Calculated properties

formula	symmetry	system	functional	remark	result	experiment
C	Fd-3m	+3% biaxial strain in the (001) plane	r²SCAN+D3(BJ)-ATM	-	strain-induced change in total energy 36.10 meV atom⁻¹; mean in-plane stress (negative in compression) 32.52 GPa	-
MnNa₄N₂S	No. 123	3 GPa	r2SCAN	-	volume 14.4 Å³ per atom	-
ordered Sn₀.₅Si₁.₅GeC	No. 6	+1.6% biaxial strain in (010), no Poisson relaxation	PBE	-	mean density of states in a window of roughly ±0.2 eV centred on E_F 0.056 states/eV per atom	-
Sn₂LaCaO₆	No. 155	-	SevenNet-l3i5 (machine-learned potential)	without LO-TO splitting	ω_max(Γ) 427 cm-1	-
HgLi₃	No. 221	-	MACE-MPA-0 (machine-learned potential)	-	v_L (polycrystal) 2.947 km/s; polycrystalline transverse sound velocity 1.602 km/s; Debye temperature from elastic constants 204.2 K	-
B2 TiNi	Pm-3m	-	PET-OMat-S (machine-learned potential)	-	Voigt–Reuss–Hill shear modulus 32.52 GPa; VRH Young's modulus 91.15 GPa; c11 178.3 GPa; c12 142.0 GPa; c44 48.00 GPa; Poisson's ratio from the Hill-averaged bulk and shear moduli 0.401	Young's modulus 83 GPa (austenite), C11 180 GPa (B2), C12 150 GPa (B2), C44 40 GPa (B2), Poisson's ratio 0.33 (austenite); TiNi (phase not stated): shear modulus 27 GPa (parent (austenite) phase)
ordered SnS₀.₅Se₀.₅	No. 166	-	MACE-MPA-0 (machine-learned potential)	-	lowest Γ-point phonon frequency excluding acoustic modes (imaginary reported as negative) 15.33 cm-1	-
diamond cubic elemental silicon	-	-	optB88-vdW	-	calculated E_g (direct) 2.730 eV	smallest direct gap 3.4 eV (diamond, approximate)
AsPN₂Cl₄	No. 8	-	PBE+D3(BJ)	-	volume 23.8 Å³ per atom	-
SnMgO₂	No. 6	-	PBE+D3(BJ)	-	calculated band gap 1.33 eV	-
LiK₅F₆	No. 164	-	HSE06@PBE	-	calculated band gap 8.02 eV	-
LiAlS2	P3m1	+3% biaxial strain in the (0001) plane	PET-OMat-S (machine-learned potential)	-	lowest Γ-point phonon frequency excluding acoustic modes (imaginary reported as negative) 98.76 cm-1	-